{"formula": "the reactant complex of the gas-phase ligand exchange Mo(CH2CHCH2)4 + Zn(C2H5)2 → Mo(CH2CHCH2)3(C2H5) + Zn(CH2CHCH2)(C2H5)", "case": "singlet", "xc": "ωB97X-D3(BJ)", "r(Zn–C) for the bond made in the reaction [Å]": 2.82, "Mayer bond order of the new Zn–C bond made by the reaction": 0.15}